With PBEsol at r²SCAN's lattice, we obtain for the O-O pair (O_i–O_i) in o-HfO2 (#29) (charge state -4, 3-fold coordinated O site, C1 symmetry) a mean distance from O to 3 Hf neighbours (for the defect's O with the longer distance to its nearest Hf) of 2.061 Å and a mean distance from O to 2 Hf neighbours (for the defect's O with the shorter distance to its nearest Hf) of 2.046 Å.